Calculated properties

[r²SCAN+U+rVV10] monoclinic AgMnBrCl6 [C2]: electron occupation of the 3p subshell per chlorine atom = 5.4, band center ε_3p − E_VBM of occupied Cl states = -2.54 eV
[r²SCAN+rVV10] monoclinic barium palladium antimonide Ba3Pd4Sb4 [C2/m]: electron occupation of the 5p subshell per barium atom = 6.0, barium 5p band centre (filled states only, Fermi level at zero) = -13.45 eV, electron occupation of the 4d subshell per palladium atom = 9.5, palladium 4d band centre (filled states only, Fermi level at zero) = -2.92 eV, electron occupation of the 5s subshell per antimony atom = 1.7, antimony 5s band centre (filled states only, Fermi level at zero) = -9.49 eV
[DFT-r2SCAN] Mg3Nb2O8 [Cmce]: electron occupation of the 4d subshell per niobium atom = 2.6, band center ε_4d − E_VBM of occupied Nb states = -3.16 eV, electron occupation of the 2p subshell per oxygen atom = 5.1, band center ε_2p − E_VBM of occupied O states = -2.00 eV
[DFT-r2SCAN] orthorhombic Sc-Pd-Al compound Sc2Pd4Al3 [Cmce]: electron occupation of the 3d subshell per scandium atom = 1.6, scandium 3d band centre (filled states only, Fermi level at zero) = -2.15 eV, electron occupation of the 4d subshell per palladium atom = 9.3, palladium 4d band centre (filled states only, Fermi level at zero) = -3.87 eV, electron occupation of the 3p subshell per aluminum atom = 2.3, aluminum 3p band centre (filled states only, Fermi level at zero) = -3.32 eV
[DFT-r2SCAN] tetragonal Ba-Ni-Ga-Sn compound Ba2Ni4Ga3Sn [P-4m2]: electron occupation of the 5p subshell per barium atom = 5.9, barium 5p band centre (filled states only, Fermi level at zero) = -13.14 eV, electron occupation of the 3d subshell per nickel atom = 9.0, nickel 3d band centre (filled states only, Fermi level at zero) = -1.58 eV, electron occupation of the 4s subshell per gallium atom = 1.5, gallium 4s band centre (filled states only, Fermi level at zero) = -6.22 eV
[DFT-r2SCAN] YNiZnGe2 [I-4m2]: electron occupation of the 4d subshell per yttrium atom = 2.3, yttrium 4d band centre (filled states only, Fermi level at zero) = -2.92 eV, electron occupation of the 3d subshell per nickel atom = 9.0, nickel 3d band centre (filled states only, Fermi level at zero) = -1.95 eV, electron occupation of the 3d subshell per zinc atom = 9.9, zinc 3d band centre (filled states only, Fermi level at zero) = -8.14 eV
[r²SCAN+U] orthorhombic neptunium tin fluoride Np2SnF11 [Ibam]: electron occupation of the 5p subshell per tin atom = 0.7, tin 5p band centre (filled states only, Fermi level at zero) = -7.46 eV, electron occupation of the 2p subshell per fluorine atom = 5.5, fluorine 2p band centre (filled states only, Fermi level at zero) = -5.39 eV
[r²SCAN+rVV10] monoclinic C7H4N4O3Zn [P21/c]: electron occupation of the 3d subshell per zinc atom = 9.9, band center ε_3d − E_VBM of occupied Zn states = -4.98 eV, electron occupation of the 2p subshell per carbon atom = 2.3, band center ε_2p − E_VBM of occupied C states = -5.96 eV, electron occupation of the 2p subshell per oxygen atom = 4.8, band center ε_2p − E_VBM of occupied O states = -3.65 eV